Calculated properties

tetragonal Ru2Al3 in I4/mmm, Si substituting for Ru by DFT (r2SCAN) (remark: not checked against measurements) → relative formation energy of Si (most stable site = 0) under extreme Ru-rich conditions, at which a native defect forms at no energy cost 4.50 eV, relative formation energy of Si (most stable site = 0) under extreme Al-rich conditions, at which a native defect forms at no energy cost 0.95 eV, E_f − E_f,min for Si sites at mid-range chemical potentials 2.72 eV